HSE06 predicts that V_Si near the SiO2/4H-SiC(1-100) interface (3.7 Å inside the 4H-SiC as measured from interface 1, site with 4 bonds to C) (remark: one site in one model; this method missed its lab check) has a defect level (-2/-3) above E_V of a-SiO2 of 5.01 eV and a trap depth below the conduction band of amorphous SiO2, -2/-3 transition of 2.46 eV.